Computed values

CaIrB [Pnma] | r²SCAN | Fermi velocity (RMS average) 4.63 10⁵ m/s | a-axis plasma frequency 2.52 eV | plasma frequency along the b axis 5.55 eV | plasma frequency ω$_p$ along c 1.53 eV